Q: What does HSE06 give for HfMg2Pb [P4/mmm, no. 123]?
A: The density of states within about 0.2 eV of the Fermi level is 0.350 states/eV per atom, the mean Fermi velocity is 7.321 10⁵ m/s, the shear modulus (Hill average) is 43.95 GPa, the Young's modulus (Hill average) is 108.5 GPa, the elastic constant C11 is 125.5 GPa and the elastic constant C12 is 55.96 GPa.

Q: What does r²SCAN give for GaMgNi [I4mm, no. 107] (on the lattice of MgPdGa)?
A: The density of states within about 0.2 eV of the Fermi level is 0.418 states/eV per atom, the mean Fermi velocity is 6.134 10⁵ m/s, the shear modulus (Hill average) is 31.52 GPa, the Young's modulus (Hill average) is 78.92 GPa, the elastic constant C11 is 81.52 GPa and the elastic constant C12 is 58.58 GPa.

Q: What does OFR2 give for Al2Au2Sn [P3m1, no. 156]?
A: The density of states within about 0.2 eV of the Fermi level is 0.382 states/eV per atom.

Task: estimate the LDA result for Cd4S5Sn [R-3m, no. 166].
Answer: density of states within about 0.2 eV of the Fermi level 0.093 states/eV per atom

Q: What does rev-vdW-DF2 give for Sc3Au2Ga [P4/mmm]?
A: The density of states within about 0.2 eV of the Fermi level is 0.685 states/eV per atom.

Q: What does GGA-PBEsol give for Al4MgPd5 [P4/mmm, no. 123] (-3% biaxial strain in the (100) plane)?
A: The density of states within about 0.2 eV of the Fermi level is 0.345 states/eV per atom and the mean in-plane stress, positive in tension is -3.674 GPa.

Task: estimate the r²SCAN+SOC result for Ag3Ga2 [C2/m].
Answer: density of states within about 0.2 eV of the Fermi level 0.252 states/eV per atom

Task: estimate the HSE06 result for AsHf4PSb2 [P-3m1, no. 164].
Answer: density of states within about 0.2 eV of the Fermi level 0.171 states/eV per atom